Calculations on Ni2CuIn [I4/mmm] with r²SCAN yield a resistivity times mean free path, ρλ (in the basal plane) of 13.65 10⁻¹⁶ Ω m² and a resistivity times mean free path, ρλ (along c) of 6.620 10⁻¹⁶ Ω m².

Calculations on FeBe3 [P4/mmm] with GGA-PBEsol (remark: not the ground state) yield a volume of 8.2 Å³ per atom.

With GGA-PBEsol, we obtain for Y2Au2Zn [Cmmm] a lowest optical phonon at the zone centre (negative if imaginary) of 58.28 cm⁻¹.

Calculations on MgTi2Cu3 [P4/mmm] with HSE yield a net magnetic moment of 0.36 μB per atom.